{"compound": "stannite copper cobalt tin sulphide", "system": "neutral Co antisite on the Cu site, 32-atom host supercell", "method": "DFT-PBEsol", "remark": "doubtful: the moment doesn't fit the electron count, so bands are partly filled on this k-mesh", "cell spin magnetic moment [μ_B]": 0.968, "max. atomic spin moment ms [μ_B]": 1.632}
{"compound": "monoclinic calcium metavanadate", "space_group": "C2/m, no. 12", "system": "neutral native Ca interstitial, 27-atom host supercell", "method": "PW91", "cell spin magnetic moment [μ_B]": 2, "max. atomic spin moment ms [μ_B]": 0.516}
{"compound": "monoclinic NaLaScNbO₆", "space_group": "C2/m, no. 12", "system": "Ba dopant on a La site, 1-in-4 replacement", "method": "DFT-PBEsol", "cell spin magnetic moment [μ_B]": 0.991, "max. atomic spin moment ms [μ_B]": 0.150}
{"compound": "cubic Ba₂ZrSnO₆", "space_group": "Fm-3m, no. 225", "system": "Sb dopant on a Sn site, 1-in-4 replacement", "method": "vdW-DF-C09", "remark": "doubtful", "cell spin magnetic moment [μ_B]": 0.407, "max. atomic spin moment ms [μ_B]": 0.111}
{"compound": "2H-tungsten(IV) selenide", "space_group": "P6₃/mmc, no. 194", "system": "In dopant on a W site, 1-in-8 replacement", "method": "r2SCAN+rVV10", "remark": "doubtful", "cell spin magnetic moment [μ_B]": 0.911}
{"compound": "trigonal HfSnS₃Se", "space_group": "P3m1, no. 156", "system": "neutral S-site vacancy (site 2 of 3), 24-atom host supercell", "method": "PBE+D3(BJ)", "remark": "doubtful: the moment doesn't fit the electron count, so bands are partly filled on this k-mesh", "cell spin magnetic moment [μ_B]": 1.534, "max. atomic spin moment ms [μ_B]": 0.215}
{"compound": "BaH2", "space_group": "Pnma", "system": "La substituting for Ba, 1 in 8", "method": "r2SCAN+D3(BJ)", "remark": "doubtful", "cell spin magnetic moment [μ_B]": 0.355, "max. atomic spin moment ms [μ_B]": 0.028}
{"compound": "trigonal ordered AlTe₀.₂₅Se₀.₅S₀.₂₅", "space_group": "P3m1, no. 156", "system": "Sn dopant on an Al site (site 4 of 4), +0.75% biaxial strain in the (0001) plane (indexed on the ordered cell), 6.25% Sn doping", "method": "PBE+D3(BJ)", "remark": "doubtful", "cell spin magnetic moment [μ_B]": 0.110, "max. atomic spin moment ms [μ_B]": 0.010}
{"compound": "trigonal CdHg₃Zn₂Te₆", "space_group": "P3m1, no. 156", "system": "neutral Hg-site vacancy (site 1 of 3), 36-atom host supercell", "method": "DFT-PBEsol", "remark": "doubtful", "cell spin magnetic moment [μ_B]": 0.431, "max. atomic spin moment ms [μ_B]": 0.043}
{"compound": "CrCl3", "system": "Mg substituting for Cr in a sheet, 1 in 8", "method": "revPBE", "cell spin magnetic moment [μ_B]": 20, "max. atomic spin moment ms [μ_B]": 2.844}
{"compound": "hexagonal SnMoS₄", "space_group": "P-6m2, no. 187", "system": "neutral Mo-site vacancy, 24-atom host supercell", "method": "DFT-HSE06", "remark": "doubtful: the moment doesn't fit the electron count, so bands are partly filled on this k-mesh", "cell spin magnetic moment [μ_B]": 1.5, "max. atomic spin moment ms [μ_B]": 0.195}
{"compound": "wurtzite magnesium telluride", "system": "Sb dopant on a Te site, 1-in-18 replacement", "method": "DFT-PBEsol", "cell spin magnetic moment [μ_B]": 0.998, "max. atomic spin moment ms [μ_B]": 0.219}